{"compound": "monoclinic O2Zr", "system": "complex of a substitutional chlorine impurity at the oxygen site and a substitutional gallium impurity at the zirconium site, most stable configuration of each charge state", "method": "DD-r²SCAN", "remark": "not checked against measurements", "(2−/0) thermodynamic transition level above the valence band edge [eV]": 5.49, "pressure dependence of the (0/-2) level above EV, d(ET − EV)/dP [meV/GPa]": 9, "rate of change with pressure of EC − ET for the (0/-2) level [meV/GPa]": -7}
{"compound": "HfO4Zr", "space_group": "Cmmm, #65", "system": "argon interstitial", "method": "DD-RSH-CAM", "remark": "the carriers may be the host's own; a lower state may be missing; the guest may have taken a host atom's site; this method missed its lab check", "(0/2+) thermodynamic transition level above the valence band edge [eV]": 2.62, "(0/2+) thermodynamic transition level below the conduction band edge [eV]": 3.90}
{"compound": "4H-CSi", "space_group": "P63mc, #186", "system": "complex of a substitutional beryllium impurity at the silicon site and a substitutional chlorine impurity at the carbon site, C on h and Si on k, m = 0 μB at charge +1, m = 1 μB at charge 0, q = +1 in a metastable configuration", "method": "DD-r²SCAN", "(0/+) thermodynamic transition level above the valence band edge [eV]": 2.64, "(0/+) thermodynamic transition level below the conduction band edge [eV]": 0.86}
{"compound": "monoclinic HfO2", "space_group": "P21/c, #14", "system": "complex of a substitutional titanium impurity at the hafnium site and a hydrogen interstitial, N↑ − N↓ equivalent to 0 μB at q = -1 and 1 μB at q = -2, higher-lying local minimum at q = -2", "method": "hybrid DFT (HSE06)", "remark": "one charge is never the lowest (negative U); the pair isn't bound at some charges", "(2−/−) thermodynamic transition level above the valence band edge [eV]": 4.38, "(2−/−) thermodynamic transition level below the conduction band edge [eV]": 1.34}
{"compound": "zinc blende GaSb", "space_group": "F-43m, #216", "system": "substitutional strontium impurity at the gallium site", "method": "hybrid DFT (HSE06)", "remark": "an unsure finite-size correction; not converged with the cell's size; spin-orbit coupling matters here, and is left out; a charge may not be stable; not checked against measurements", "(0/+) thermodynamic transition level above the valence band edge [eV]": 0.09, "(0/+) thermodynamic transition level below the conduction band edge [eV]": 0.79}
{"compound": "2H-MoSe2", "space_group": "P63/mmc, #194", "system": "substitutional barium impurity at the molybdenum site", "method": "G0W0@r²SCAN + r²SCAN+rVV10 relaxation energies", "remark": "not converged with the cell's size; a doubtful quasiparticle; not checked against measurements", "(0/+) thermodynamic transition level above the valence band edge [eV]": 0.20}
{"compound": "Nb substituting for In in free-standing monolayer InSe", "method": "hybrid DFT (HSE06)", "remark": "the defect holds the carrier little better than the perfect sheet does; such values missed their lab check", "(+/2+) thermodynamic transition level above the valence band edge [eV]": -0.16, "(+/2+) thermodynamic transition level below the conduction band edge [eV]": 2.43, "position of the +2/+1 defect transition level relative to E_vac [eV]": -6.60}
{"compound": "Co substitution at W paired with a neighbouring H adatom, free-standing 2D 2H-WSe2", "method": "r²SCAN+rVV10", "remark": "such values missed their lab check", "(2−/−) thermodynamic transition level above the valence band edge [eV]": 2.03, "(2−/−) thermodynamic transition level below the conduction band edge [eV]": -0.32, "position of the -1/-2 defect transition level relative to E_vac [eV]": -3.32}
{"compound": "rhombohedral Sb2Te3", "space_group": "R-3m, #166", "system": "iron interstitial", "method": "r²SCAN+rVV10 with HSE06 band edges", "remark": "an unsure finite-size correction; a lower state may be missing; spin-orbit coupling matters here, and is left out; less sure for a partly filled d or f shell; this method missed its lab check", "(0/+) thermodynamic transition level above the valence band edge [eV]": 0.36, "(0/+) thermodynamic transition level below the conduction band edge [eV]": 0.08}
{"compound": "β-Si3N4", "space_group": "P63/m", "system": "C on Si's site next to a vacancy of N, on the N site with 3 Si neighbours at a mean 1.73 Å, net spin 0 μB at charge +3 and 1 μB at charge +2", "method": "HISS", "remark": "one charge is never the lowest (negative U); this method missed its lab check", "(2+/3+) thermodynamic transition level above the valence band edge [eV]": 1.80, "(2+/3+) thermodynamic transition level below the conduction band edge [eV]": 4.82}
{"compound": "orthorhombic Sb2Se3", "space_group": "Pnma", "system": "Be on Sb's site, on the 4c site with 6 Se neighbours at a mean 2.95 Å", "method": "hybrid DFT (HSE06)", "remark": "not checked against measurements", "(−/+) thermodynamic transition level above the valence band edge [eV]": 0.58, "(−/+) thermodynamic transition level below the conduction band edge [eV]": 0.86}
{"compound": "wurtzite GaN", "space_group": "P63mc", "system": "Li on Ga's site next to Mg on Ga's site, net spin 2 μB at charge -1 and 1 μB at charge -2", "method": "DFT (r2SCAN)", "remark": "the pair isn't bound at some charges; this method missed its lab check", "(2−/−) thermodynamic transition level above the valence band edge [eV]": 0.57, "(2−/−) thermodynamic transition level below the conduction band edge [eV]": 1.79}
{"compound": "rhombohedral BaTiO3", "space_group": "R3m", "system": "Au on Ti's site", "method": "G0W0@r²SCAN + r²SCAN relaxation energies", "remark": "spin-orbit coupling matters here, and is left out; less sure for a partly filled d or f shell; the host's gap is unsure; not converged with the cell's size; not checked against measurements", "(3−/2−) thermodynamic transition level above the valence band edge [eV]": 2.89}
{"compound": "ScAl7N8", "space_group": "Cm", "system": "interstitial Cl, an ordered alloy", "method": "hybrid DFT (HSE06)", "remark": "a lower state may be missing; not converged with the cell's size; the host's gap may be too narrow; this method missed its lab check", "(−/+) thermodynamic transition level above the valence band edge [eV]": 3.10, "(−/+) thermodynamic transition level below the conduction band edge [eV]": 2.25}
{"compound": "bixbyite In2O3", "system": "substitutional osmium impurity at the indium site, at the In site with 6 O neighbors (average distance 2.18 Å), spin moment 2 μB in the +3 charge state and 3 μB in the +2 charge state, with the +3 charge state in a metastable structure", "method": "DFT (r2SCAN)", "remark": "one charge would lose its carrier to a band; the host itself traps this carrier about as well; this method missed its lab check", "(2+/3+) thermodynamic transition level above the valence band edge [eV]": -0.10, "(2+/3+) thermodynamic transition level below the conduction band edge [eV]": 1.77}
{"compound": "HfO4Si", "space_group": "I41/amd, #141", "system": "substitutional germanium impurity at the hafnium site, total spin moment of 1 μB in the +1 charge state and 0 μB in the 0 charge state", "method": "DFT (r2SCAN)", "remark": "one charge would lose its carrier to a band; this method missed its lab check", "(0/+) thermodynamic transition level above the valence band edge [eV]": -0.05, "(0/+) thermodynamic transition level below the conduction band edge [eV]": 6.04}
{"compound": "orthorhombic GeSe", "system": "substitutional niobium impurity at the germanium site", "method": "hybrid DFT (HSE06)", "remark": "less sure for a partly filled d or f shell", "(0/+) thermodynamic transition level above the valence band edge [eV]": 0.48, "(0/+) thermodynamic transition level below the conduction band edge [eV]": 0.89, "(−/0) thermodynamic transition level above the valence band edge [eV]": 1.23, "(−/0) thermodynamic transition level below the conduction band edge [eV]": 0.13}
{"compound": "cubic O3Y2", "space_group": "Ia-3, #206", "system": "substitutional nickel impurity at the yttrium site, at the Y site with 6 O neighbors (average distance 2.28 Å), spin moment 2 μB in the -1 charge state and 1 μB in the -2 charge state, with the -2 charge state in a metastable structure", "method": "DD-r²SCAN", "(2−/−) thermodynamic transition level above the valence band edge [eV]": 5.99, "(2−/−) thermodynamic transition level below the conduction band edge [eV]": 0.83}
{"compound": "theta-Al2O3", "system": "hydrogen interstitial, total spin moment of 1 μB in the 0 charge state and 0 μB in the -1 charge state", "method": "DD-r²SCAN", "remark": "one charge is never the lowest (negative U)", "(−/0) thermodynamic transition level above the valence band edge [eV]": 4.44, "(−/0) thermodynamic transition level below the conduction band edge [eV]": 4.22}
{"compound": "cubic diamond (C)", "system": "substitutional gold, total spin moment of 3 μB in the 0 charge state and 2 μB in the -1 charge state", "method": "hybrid DFT (HSE06)", "(−/0) thermodynamic transition level above the valence band edge [eV]": 3.45, "(−/0) thermodynamic transition level below the conduction band edge [eV]": 1.85}
{"compound": "Ga3AlP4", "space_group": "P-43m", "system": "Be on Ga's site, an ordered alloy", "method": "HSE06 + a hydrogenic model with r²SCAN's band mass", "remark": "not checked against measurements", "(−/0) thermodynamic transition level above the valence band edge [eV]": 0.08, "(−/0) thermodynamic transition level below the conduction band edge [eV]": 2.21}
{"compound": "cristobalite-like GeSe2", "space_group": "I-42d, #122", "system": "substitutional lanthanum impurity at the germanium site", "method": "hybrid DFT (HSE06)", "remark": "less sure for a partly filled d or f shell; the host's gap may be too narrow; not checked against measurements", "(−/+) thermodynamic transition level above the valence band edge [eV]": 0.97, "(−/+) thermodynamic transition level below the conduction band edge [eV]": 1.47}
{"compound": "Si-I", "system": "complex of substitutional gold and substitutional tin, total spin moment of 2 μB in the +1 charge state and 1 μB in the 0 charge state", "method": "hybrid DFT (HSE06)", "remark": "the spin is unsure", "(0/+) thermodynamic transition level above the valence band edge [eV]": 0.32, "(0/+) thermodynamic transition level below the conduction band edge [eV]": 0.82}
{"compound": "Al3As4In", "space_group": "P-43m, #215", "system": "substitutional molybdenum impurity at the indium site, alloy with an ordered atomic arrangement", "method": "hybrid DFT (HSE06)", "remark": "less sure for a partly filled d or f shell", "(0/+) thermodynamic transition level above the valence band edge [eV]": 1.04, "(0/+) thermodynamic transition level below the conduction band edge [eV]": 1.12}
{"compound": "Al8As7Sb", "space_group": "F-43m, #216", "system": "lithium interstitial, alloy with an ordered atomic arrangement", "method": "HSE06 + a hydrogenic model with r²SCAN's band mass", "remark": "a lower state may be missing; this method missed its lab check", "(0/+) thermodynamic transition level above the valence band edge [eV]": 1.63, "(0/+) thermodynamic transition level below the conduction band edge [eV]": 0.03}
{"compound": "wurtzite ZnO", "space_group": "P63mc", "system": "In on Zn's site next to a vacancy of Zn, net spin 2 μB at charge +1 and 1 μB at charge 0", "method": "hybrid DFT (HSE06)", "(0/+) thermodynamic transition level above the valence band edge [eV]": 0.44, "(0/+) thermodynamic transition level below the conduction band edge [eV]": 2.10}
{"compound": "hexagonal InN", "system": "substitutional cadmium impurity at the indium site", "method": "DD-RSH-CAM", "remark": "an unsure finite-size correction; not converged with the cell's size; a charge may not be stable; this method missed its lab check", "(−/0) thermodynamic transition level above the valence band edge [eV]": 0.63, "(−/0) thermodynamic transition level below the conduction band edge [eV]": 0.05}
{"compound": "Zn4SeS3", "space_group": "P-43m", "system": "Mn on Zn's site, an ordered alloy", "method": "r²SCAN with HSE06 band edges", "remark": "not converged with the cell's size; less sure for a partly filled d or f shell; the host's gap may be too narrow; this method missed its lab check", "(0/+) thermodynamic transition level above the valence band edge [eV]": 0.12, "(0/+) thermodynamic transition level below the conduction band edge [eV]": 2.91}
{"compound": "wurtzite AlN", "space_group": "P63mc", "system": "S on N's site next to Sc on Al's site, in its lowest form at each charge", "method": "hybrid DFT (HSE06)", "remark": "not checked against measurements", "(0/+) thermodynamic transition level above the valence band edge [eV]": 4.87, "pressure dependence of the (+1/0) level above EV, d(ET − EV)/dP [meV/GPa]": 7, "rate of change with pressure of EC − ET for the (+1/0) level [meV/GPa]": 36}
{"compound": "tetragonal GeO2", "system": "manganese interstitial", "method": "hybrid DFT (HSE06)", "remark": "a lower state may be missing; less sure for a partly filled d or f shell; the host's gap may be too narrow; this method missed its lab check", "(3+/4+) thermodynamic transition level above the valence band edge [eV]": 0.47, "(3+/4+) thermodynamic transition level below the conduction band edge [eV]": 3.31, "(2+/3+) thermodynamic transition level above the valence band edge [eV]": 2.29, "(2+/3+) thermodynamic transition level below the conduction band edge [eV]": 1.49, "(+/2+) thermodynamic transition level above the valence band edge [eV]": 3.02, "(+/2+) thermodynamic transition level below the conduction band edge [eV]": 0.76}
{"compound": "rock salt PbSe", "space_group": "Fm-3m, #225", "system": "substitutional indium impurity at the lead site", "method": "hybrid DFT (HSE06)", "remark": "spin-orbit coupling matters here, and is left out; this method missed its lab check", "(−/+) thermodynamic transition level above the valence band edge [eV]": 0.56, "(−/+) thermodynamic transition level below the conduction band edge [eV]": 0.16}
{"compound": "ZrSiO4", "space_group": "I41/amd", "system": "In on Si's site", "method": "hybrid DFT (HSE06)", "remark": "a charge may not be stable; the carriers may be the host's own; the host's gap may be too narrow; not checked against measurements", "(2+/3+) thermodynamic transition level above the valence band edge [eV]": 0.29, "(2+/3+) thermodynamic transition level below the conduction band edge [eV]": 6.17}